DFT results

VNiGa(110) in I4mm, No. 107, slab thickness = 11.3 Å
functional: HSE06
density of states within about 0.2 eV of the Fermi level: 0.594 states/eV per atom

SrFe2ZrO6(110) in Pmn21, No. 31, slab thickness = 8.8 Å
functional: HSE06
remark: not the ground state; doubtful: the cells may be in different spin or electronic states, so their differences needn't come from the stated change
electron affinity: 3.24 eV

ZnSb2(001) in P21/c, No. 14, slab thickness = 4.3 Å
functional: GGA-PBEsol
ionization energy: 4.94 eV

ordered AlP0.4Sb0.6(100) in Imm2, No. 44, slab thickness = 8.3 Å
functional: GGA-PBEsol
surface energy: 0.68 J/m2